DFT results

Mg2AgCd [Fm-3m], at 4 GPa
functional: PET-MAD-S 1.6 (machine-learned potential)
atomic volume: 18.0 Å3/atom

Ga4SbAs2P [P-42m]
functional: PBE+D3
atomic volume: 24.2 Å3/atom